Simulation summary

Crystal & Space group & System & Functional & Remark & Formation enthalpy [eV] \\
\hline
Ga5NAs4 & Imm2 & neutral Ga vacancy (next to 2 N), 30-atom cell, from the pure elements & OFR2 & doubtful: it includes the strain energy of another functional's geometry & 2.50 \\
ordered Ta0.5Nb0.5W0.5Mo0.5 & Cmm2, orthorhombic & neutral tantalum-on-tungsten antisite defect (TaW), 36-site supercell, all Δμ = 0 relative to the elemental phases & r²SCAN & - & 0.02 \\
ordered Sn0.25Si0.25Ge0.5 & P3m1, trigonal & neutral vacancy on the germanium sublattice (VGe) (next to 1 Si and 3 Sn), 32-site supercell, all Δμ = 0 relative to the elemental phases & r2SCAN+rVV10 & doubtful: it includes the strain energy of another functional's geometry & 1.71 \\
CsPb2F5 & I4/mmm & neutral F vacancy (2-fold site), 32-atom cell, from the pure elements & HSE06 & - & 5.07 \\
Zr5AlSn2 & C2/c & neutral Al vacancy, 32-atom cell, from the pure elements & HSE06 & doubtful: it includes the strain energy of another functional's geometry & 3.95 \\
BaMg4In8 & C2/m & neutral H interstitial, 26-atom cell, from the pure elements & MS-B86bl & doubtful: it includes the strain energy of another functional's geometry & 0.39 \\
HgSe & - & neutral vacancy on the selenium sublattice (VSe) in a sheet, 32-atom host supercell, Hg-rich regime & r2SCAN+rVV10 & doubtful: it includes the strain energy of another functional's geometry & 0.97 \\
BaAu2SiSe4 & I222 & neutral Si-on-Au antisite, 32-atom cell, from the pure elements & SevenNet-0 (machine-learned potential) & - & 0.90 \\
Au4Cu & I4/mmm, tetragonal & neutral vacancy on the gold sublattice (VAu) (next to 12 Au), 25-atom host supercell, Au-rich regime & PET-OMAD-S (machine-learned potential) & - & 0.59 \\
Cs2AgCl7 & C2/m, monoclinic & neutral vacancy on the chlorine sublattice (VCl) (4-fold site), 30-site supercell, all Δμ = 0 relative to the elemental phases & PBEsol & - & 1.24 \\
GeSi5 & R3, rhombohedral & neutral vacancy on the silicon sublattice (VSi) (site 5 of 6), 48-atom host supercell, Si-rich regime & HSE06 & doubtful: it includes the strain energy of another functional's geometry & 4.16 \\
MnCo3Al4 & P4/mmm & neutral Co vacancy (site 2 of 2), 32-atom cell, from the pure elements & r²SCAN & doubtful & 1.39 \\